Simulation summary

NbFe4B2, slab cut parallel to the (100) plane, thickness ≈ 8 Å, indices referred to the ordered cell, Co substituted for the outermost Fe | GGA-PBEsol | nearest-neighbor distance averaged over all atoms: 2.036 Å | thickness excluding van der Waals radii: 6.746 Å | substituent–host nearest-neighbor distance in the film: 2.048 Å